Computed values

compound & system & theory & remark & result \\
\hline
C replacing O, plus added H, near the interface of an amorphous Al$_2$O$_3$ layer on amorphous In$_3$GaZn$_2$O$_8$ & a-Al$_2$O$_3$ side of interface 1, d = 0.3 Å & HISS & one site in one model; one charge is only metastable; the passivant doesn't stay bonded at the defect; includes a wider rearrangement of the stack; an unsure charge correction; the same calculation in HSE06 missed its lab check & thermodynamic charge-state transition energy (+5/+4) measured from the valence band top of amorphous In$_3$GaZn$_2$O$_8$ 4.91 eV \\
N_O near the a-HfO$_2$/a-In$_3$GaZn$_2$O$_8$ interface & at a depth of 2.6 Å in amorphous In$_3$GaZn$_2$O$_8$ from interface 1, with 3 In and 1 Zn nearest neighbors & DFT-r2SCAN & one site in one model; one charge is only metastable; the glass itself may hold the carrier; includes a wider rearrangement of the stack; not converged with the cell's size; its depth differs with its charge; the same calculation in HSE06 missed its lab check & thermodynamic charge-state transition energy (+3/+2) measured from the valence band top of amorphous In$_3$GaZn$_2$O$_8$ 1.24 eV \\